Au7ZnIn2Sb2 (space group No. 139) | DFT (r2SCAN) | In NQCC (absolute value): 402 MHz | maximum indium nuclear quadrupole resonance (NQR) frequency: 67.0 MHz
Na2MnPuSe4 (space group No. 10) | hybrid DFT (HSE06) | calculated minimum vertical gap between the valence and conduction bands: 0.39 eV
Sc2AuGe2 (space group No. 127) | DFT (r2SCAN) | bulk modulus K: 107 GPa
La2RhCu (space group No. 38) | DFT (r2SCAN) | worst-axis ρ0λ: 19.3 ×10⁻¹⁶ Ω m²
Ba3SrF8 (space group No. 139) | DFT (r2SCAN) | bulk modulus K: 64 GPa
Mg3RuPd2In3 (space group No. 189) | DFT (r2SCAN) | main component Vzz of the EFG tensor at Mg: 0.33 ×10²¹ V/m² | magnesium electric field gradient (EFG) asymmetry parameter: 0.14 | Mg NQCC (absolute value): 1.61 MHz | maximum magnesium nuclear quadrupole resonance (NQR) frequency: 0.481 MHz | main component Vzz of the EFG tensor at Ru: 0.68 ×10²¹ V/m² | ruthenium electric field gradient (EFG) asymmetry parameter: 0.00
BaYCu2O5 (space group P4/mmm) | DFT (r2SCAN) | average QTAIM atomic volume of Ba: 21.2 Å³ | average QTAIM atomic volume of Y: 11.9 Å³ | average QTAIM atomic volume of Cu: 9.1 Å³ | average QTAIM atomic volume of O: 12.0 Å³
beta-PtI2 (space group P21/c) | r²SCAN+rVV10 | average Bader charge of Pt: -0.06 e | average Bader charge of I: 0.03 e